[r²SCAN+rVV10] C₁₅H₁₉ClN₂Pd (No. 2): mean electron mass = 17.00 m_e
[r²SCAN+rVV10] K₂GeBr₄ (No. 43): nearest neighbours (Ge–Br) = 2.50 Å, nearest neighbours (K–Br) = 3.21 Å